Computed values

DFT (r2SCAN) gives Sc6Se5 (C2/m) a width of hyperbolic range of 0.00 eV and a mean interband ε2 from 800 to 2500 nm of 40. DFT (r2SCAN) gives InHf4N3 (P63/mmc) a width of hyperbolic range of 0.00 eV and a mean interband ε2 from 800 to 2500 nm of 47. DFT (r2SCAN) predicts that La2IrAgC (P4/mmm) has a width of hyperbolic range of 0.00 eV and a mean interband ε2 from 800 to 2500 nm of 21. DFT (r2SCAN) gives Cu5GaGe (Cmcm) a width of hyperbolic range of 0.00 eV and a mean interband ε2 from 800 to 2500 nm of 38.